DFT results

## AlGa2N3 (Imm2), (100) surface, 4.7 Å film
PBE+D3(BJ) results
electron affinity: 4.0 eV

## gallium arsenide, (101̄0) slab, ≈10-Å-thick layer
HSE06@PBE results
electron affinity: 3.6 eV

## (112̄0)-oriented Al₃As₂Sb surface (P3m1), slab thickness = 10.3 Å
r2SCAN+rVV10 results
electron affinity: 4.4 eV

## (110)-oriented gallium antimonide-I surface, slab thickness = 6.6 Å
DFT-PBEsol results
electron affinity: 4.4 eV
measured: electron affinity 4.06 eV (single crystal, (110) face, photoelectric threshold minus gap)

## (010)-oriented InGa₂N₃ surface (Imm2), slab thickness = 10.0 Å
HSE06@PBE results
electron affinity: 4.9 eV

## MoSeTe (P63mc), sheet, 1 layer
rVV10 results
remark: doubtful
electron affinity: 3.7 eV

## molybdomenite (lead selenite), two-dimensional crystal, 2L
vdW-DF2 results
electron affinity: 3.4 eV

## (100)-oriented Cu₂CdTiS₄ surface (I4̄2m), slab thickness = 8.2 Å
DFT-r2SCAN results
electron affinity: 5.6 eV